With r2SCAN, we obtain for Na2(O2)Cl (C2/m) a magnetization M of 0.20 μ_B/atom. Calculations on Fe₂HgCl₆ (P2₁/c) with r2SCAN+U+rVV10 yield a magnetization M of 0.11 μ_B/atom.